Computed values

With DFT (r2SCAN), we obtain for Cd2MgSSe2 (#44) a ΔEf of -1.03 eV atom⁻¹.
Calculations on ScMoFe (Imma) with optPBE-vdW (remark: doubtful: it includes the strain energy of another functional's geometry) yield a ΔEf of -0.11 eV atom⁻¹.
With hybrid DFT (HSE06), we obtain for Ta2NbMo6 (C2/m) a ΔEf of -0.12 eV atom⁻¹.
Calculations on PtCa2O4 (#65) with BEEF-vdW yield a ΔEf of -2.08 eV atom⁻¹.
With PET-OMAD-S (machine-learned potential), we obtain for Pb2Se3 (C2/c) (remark: doubtful: it relaxed to a cell whose proportions differ from the given one's by over 8%) a ΔEf of -0.34 eV atom⁻¹.
With DFT-PBEsol, we obtain for CuPd2In2 (P-3m1) a ΔEf of -0.33 eV atom⁻¹.
With DFT-PBEsol, we obtain for ZrHfSr3O7 (#107) a ΔEf of -3.33 eV atom⁻¹.
With SOGGA, we obtain for NbPt3S8 (C2/m) (remark: doubtful: it includes the strain energy of another functional's geometry) a ΔEf of -0.50 eV atom⁻¹.